K2MnGeF6 (R-3, #148), (10-10) slab, 5.2 Å thick film by HSE12 -> valence band maximum below the vacuum level 5.23 eV